DFT results

When BaBe3O4 (space group #190) is calculated with r2SCAN, the volume is 10.8 Å^3/atom.
We ran r2SCAN on a (110) slab of Ag2ZnSiTe4 (space group #121) and found that its r2SCAN molecular adsorption energy of H2 is -0.07 eV.